First-principles data

With r²SCAN+rVV10, we obtain for a surface N atom (bonded to H and Si, and to Ga of the adsorbate; accepting an H bond from N, donating an H bond to N; level with the adsorbate-free surface's top heavy atom) beside the adsorbed product of the step N-H* + GaMe3 → N-GaMe2* + CH4 on β-Si3N4 (0001) with surface densities of 6.0 nm⁻² for NH2 and 6.0 nm⁻² for NH (0.67 nm⁻² coverage) (remark: the product may have lower forms) a nitrogen–hydrogen bond length of 1.02 angstrom, a nitrogen–silicon bond length of 1.72 angstrom, a surface–adsorbate N–Ga bond length of 1.82 angstrom, a hydrogen-bond distance to the H of the donor N–H group of 2.38 angstrom and a hydrogen-bond distance from the donated H to the N acceptor of 1.97 angstrom.
Calculations on a surface N atom (bonded to H and Si, and to Hf of the adsorbate; accepting an H bond from N; level with the adsorbate-free surface's top heavy atom) beside the adsorbed product of the step N-H* + Hf(NEtMe)4 → N-Hf(NEtMe)3* + HNEtMe on (101) face of alpha-cristobalite (SiO2) bearing 4.9 NH2 groups per square nanometer (0.61 nm⁻² coverage) with r²SCAN+rVV10 (remark: one of several forms of this termination; the surface is metastable, as it has a lower form; the product may have lower forms) yield a nitrogen–hydrogen bond length of 1.02 angstrom, a nitrogen–silicon bond length of 1.69 angstrom, a surface–adsorbate N–Hf bond length of 2.11 angstrom and a hydrogen-bond distance to the H of the donor N–H group of 2.39 angstrom.
Calculations on a surface N atom (bonded to H and 2 Hf, and to Hf of the adsorbate; 0.1 Å below the adsorbate-free surface's top heavy atom) beside the adsorbed product of the step N-H* + Hf(NMe2)4 → N-Hf(NMe2)3* + HNMe2 on aminated m-HfO2(001) surface with bridging NH2 and bridging OH coverages of 3.8 and 3.8 nm⁻², respectively (0.95 nm⁻² coverage) with r²SCAN+rVV10 (remark: the surface is metastable, as it has a lower form; the product may have lower forms) yield a nitrogen–hydrogen bond length of 1.02 angstrom, a minimum N–Hf bond length of 2.17 angstrom, a distance from N to its farthest bonded Hf neighbor of 2.23 angstrom and a surface–adsorbate N–Hf bond length of 2.10 angstrom.
Calculations on a surface N atom (bonded to 2 H and Al, and to Hf of the adsorbate; 0.1 Å above the adsorbate-free surface's top heavy atom) beside the adsorbed product of the step N-H* + HfCl4 → N-HfCl3* + HCl on AlN(10-10) slab with each top Al terminated by a single NH2 and each top N by a single H (1.08 nm⁻² coverage) with r²SCAN+rVV10 (remark: the product may have lower forms) yield a nitrogen–hydrogen bond length of 1.02 angstrom, a nitrogen–aluminum bond length of 1.90 angstrom and a surface–adsorbate N–Hf bond length of 2.33 angstrom.
Calculations on an N atom (in C6H16N, which has no bond to the surface; bonded to H and 3 C) of reacted NEt3 (turned into C6H16N (with H from the slab, with no bond to the surface)) on Ru(0001) with 1 ML of H in fcc sites (0.99 nm⁻² coverage) with r²SCAN+rVV10 (remark: other products may be lower) yield a nitrogen–hydrogen bond length of 1.05 angstrom, a nitrogen–carbon bond length of 1.51 angstrom and a vertical offset Δz from the highest non-H atom of the pre-adsorption surface of 3.5 angstrom.